DFT results

BaN2 (C2/c)
functional: DFT-PBEsol
electron-phonon coupling constant λ: 0.283
300 K electron mean free path: 9.704 nm

Ag2Pd3PtS6 (P-3m1), at 4 GPa
functional: DFT-r2SCAN
remark: without LO-TO splitting
ω_max(Γ): 353 cm⁻¹

O4Si3 (Pbam)
functional: AM05
calculated band gap: 0.00 eV

Mg2ScSn (P4/mmm), at 6 GPa
functional: DFT-r2SCAN
frequency of the lowest Γ-point optical mode (negative values denote imaginary frequencies): 161.7 cm⁻¹

Cu2NiPt (P4/mmm)
functional: DFT-HSE06
formation enthalpy: -0.06 eV atom⁻¹

MoNbTiZn (P4mm), ε_[001] = -3%, uniaxial
functional: DFT-HSE06
calculated band gap: 0.00 eV

chalcopyrite silver aluminum selenide, ε_[001] = -1%, uniaxial
functional: PET-OMat-S (machine-learned potential)
remark: without LO-TO splitting
ω_max(Γ): 345 cm⁻¹

C3OTi4 (Cmmm)
functional: optPBE-vdW
mean density of states in a window of roughly ±0.2 eV centred on E_F: 0.343 states/eV per atom

Br6NaRh (R-3)
functional: rMS-RPBEl
V/N: 31.9 Å3/atom

Sn2Cd4SeTe5 (P3m1)
functional: DFT-PBEsol
formation enthalpy: -0.31 eV atom⁻¹

CaAg2Se2 (P-3m1)
functional: DFT-PBEsol
K_0: 61 GPa

BaMgGa3 (F222)
functional: r2SCAN+D3(BJ)-ATM
V/N: 23.3 Å3/atom

InPOS3 (P1)
functional: DFT-PBEsol
effective mass of electrons: 0.44 m₀

ZnHfN2 (P3m1), at 5 GPa
functional: DFT-HSE06
calculated E_g^dir: 3.986 eV

AlAuMgPt (F-43m), in the MgRhPtAl lattice
functional: DFT-PBEsol
room-temperature resistivity: 6.1 μΩ cm

BCNi4 (P4/mmm)
functional: PET-OMat-S (machine-learned potential)
formation enthalpy: 0.01 eV atom⁻¹